DFT results

According to r2SCAN+rVV10, rhombohedral Y8Ge3BiTe4 in R-3m has a distance between the nearest yttrium and germanium atoms of 2.90 Å, a distance between the nearest yttrium and bismuth atoms of 3.03 Å and a distance between the nearest yttrium and tellurium atoms of 3.07 Å. At the r²SCAN level, Ni2MnAl in P4/mmm shows a distance between the nearest nickel and aluminum atoms of 2.51 Å and a distance between the nearest nickel and manganese atoms of 2.51 Å. According to r2SCAN+rVV10, orthorhombic Am(SO4)2·4H2O in Fddd has a distance between the nearest hydrogen and oxygen atoms of 0.98 Å, a distance between the nearest sulfur and oxygen atoms of 1.47 Å and a distance between the nearest americium and oxygen atoms of 2.30 Å. At the r²SCAN level, FrAgF5 in Immm shows a distance between the nearest silver and fluorine atoms of 1.91 Å and a distance between the nearest francium and fluorine atoms of 3.29 Å. At the r²SCAN level, orthorhombic MgTiZn4 in Pmmm shows a nearest-neighbour spacing d(Zn–Zn) of 2.43 Å, a distance between the nearest titanium and zinc atoms of 2.86 Å and a distance between the nearest magnesium and zinc atoms of 2.89 Å. According to r²SCAN, rhombohedral LiMgPd4Sn2 in R-3m has a distance between the nearest palladium and tin atoms of 2.73 Å, a distance between the nearest magnesium and palladium atoms of 2.74 Å and a distance between the nearest lithium and palladium atoms of 2.77 Å. At the r²SCAN level, orthorhombic Hg2PO3F in Ibam shows a distance between the nearest phosphorus and oxygen atoms of 1.51 Å, a distance between the nearest phosphorus and fluorine atoms of 1.58 Å and a distance between the nearest mercury and oxygen atoms of 2.32 Å. At the r²SCAN level, monoclinic Li3Ce2ZrSe6 in C2/m shows a distance between the nearest lithium and selenium atoms of 2.73 Å, a distance between the nearest zirconium and selenium atoms of 2.74 Å and a distance between the nearest cerium and selenium atoms of 2.94 Å.